Computed values

RPBE on rescaled PBEsol geometries run on molybdenum (Im-3m, no. 229), kink in a step parallel to the [001] direction on the (110) facet, unreconstructed, from the vicinal (10 5 -1) surface with kinks 7.8 Å apart and terraces 6.6 Å wide (remark: the same calculation in r2SCAN+rVV10 missed its lab check; not converged with the slab's thickness or the k-mesh; negative in at least one functional, perhaps from numerical error or the kinks' interaction) finished: kink energy = -41 meV